| Compound | Space group | Functional | Longitudinal sound velocity v_l (polycrystalline average) [km/s] | Polycrystalline shear wave velocity v_s [km/s] | θ_D from the elastic constants C_ij [K] | measured |
|---|---|---|---|---|---|---|
| monoclinic Cs7 Cu7 O16 | #12 | r2SCAN+U, from the elastic constants | 2.64 | 1.32 | 142 | - |
| triclinic Mg4 O30 Zr13 | #2 | r2SCAN, from the elastic constants | 7.05 | 3.63 | 527 | - |
| Be6Al4Si8C11N4 | P3m1 | r2SCAN+rVV10, from the elastic constants | 12.20 | 7.65 | 1186 | - |
| wurtzite BeO | - | r2SCAN+rVV10, from the elastic constants | 12.17 | 7.42 | 1284 | longitudinal speed of sound 12.4 km/s, transverse speed of sound 7.03 km/s (ceramic, sample density 2.84 g/cm3, not fully dense), Debye temperature 1173 K (approximate) |
| tetragonal Be1 Ge1 P2 | #122 | r2SCAN, from the elastic constants | 7.38 | 4.55 | 573 | - |
| tetragonal Mg1 Ni1 O2 | #123 | r2SCAN+U, from the elastic constants | 8.26 | 4.88 | 769 | - |
| monoclinic Ge1 K6 Na1 O8 V1 | #4 | r2SCAN, from the elastic constants | 4.11 | 2.26 | 282 | - |
| monoclinic O6 Pt2 V1 | #12 | r2SCAN+U, from the elastic constants | 5.53 | 2.74 | 395 | - |
| triclinic O12 W3 Y2 | #2 | r2SCAN, from the elastic constants | 4.14 | 2.26 | 308 | - |
| orthorhombic Au1 K1 O2 | #47 | r2SCAN, from the elastic constants | 3.59 | 1.90 | 225 | - |
| tetragonal Be2 Po1 Te1 | #115 | r2SCAN+rVV10, from the elastic constants | 4.17 | 2.49 | 284 | - |
| tetragonal Be2 Ge1 P4 Sn1 | #115 | r2SCAN, from the elastic constants | 6.73 | 4.06 | 501 | - |